Calculated properties

Within rev-vdW-DF2, a (100) film of Sc$_{2}$Se (~7 Å thick, outermost Sc replaced by In) is found to have a work function of 4.42 eV. a (010)-oriented BaPt$_{2}$AsSb surface (P2$_{1}$/m) (d$_{slab}$ = 6.9 Å) was studied in hybrid DFT (HSE06) (remark: doubtful: the cell's symmetry or starting geometry may have kept it from a lower structure), where its work function equals 3.64 eV. Within hybrid DFT (HSE06), a (10$\bar{1}$0)-oriented IrCo surface (P$\bar{3}$m1) (d$_{slab}$ = 4.6 Å) (remark: doubtful) is found to have a work function of 5.17 eV. Within hybrid DFT (HSE06), the (100) surface of TiNbCN (C2/m) (8.7 Å film) is found to have a work function of 3.11 eV. a (10$\bar{1}$0)-oriented delta-Pd$_{2}$Al$_{3}$ surface (P$\bar{3}$m1) (d$_{slab}$ = 18.2 Å) was studied in DFT (PBEsol), where its work function equals 4.58 eV. Within DFT (r2SCAN), a (001)-oriented Mo surface (Pm$\bar{3}$n) (d$_{slab}$ = 10.6 Å) is found to have a work function of 4.10 eV. Experiment gives Mo (bcc, Im-3m) a work function of 4.53 eV (single crystal, (001) face). a (10$\bar{1}$0)-oriented MnGe surface (P6/mmm) (d$_{slab}$ = 7.2 Å) was studied in HISS (remark: doubtful), where its work function equals 4.36 eV. A (10-10) film of SrPtZn (thickness ≈ 12 Å, indices referred to the ordered cell) was studied in hybrid DFT (HSE06), where its work function equals 2.33 eV. Within HSEsol, a (100)-oriented Ca$_{6}$ZnAl surface (I4/mmm) (d$_{slab}$ = 13.2 Å) is found to have a work function of 3.00 eV. Within DFT (r2SCAN), a (001) film of NiAu (~14 Å thick, outermost Au replaced by Pd) is found to have a work function of 4.71 eV. a (10$\bar{1}$0)-oriented Nb$_{2}$PtGa$_{3}$ surface (P6$_{3}$/mmc) (d$_{slab}$ = 8.9 Å) was studied in DFT (r2SCAN), where its work function equals 4.17 eV. a (11$\bar{2}$0)-oriented IrCo$_{4}$Ni$_{3}$ surface (P3m1) (d$_{slab}$ = 3.8 Å) was studied in BLYP, where its work function equals 3.92 eV. a (110)-oriented BaZn surface (Pm$\bar{3}$m) (d$_{slab}$ = 11.3 Å) was studied in vdW-DF-cx, where its work function equals 1.02 eV. a (010)-oriented Hf$_{2}$CuGe surface (P2$_{1}$/m) (d$_{slab}$ = 7.5 Å) was studied in SCAN+rVV10, where its work function equals 3.75 eV. A (110) film of GdPtSi (~7 Å thick, outermost Pt replaced by Ni) was studied in DFT (PBEsol), where its work function equals 3.72 eV. Within DFT (PBEsol), a (001) film of Ir2In5 (about 11 Å thick, with Ga for the outermost In) is found to have a work function of 4.29 eV.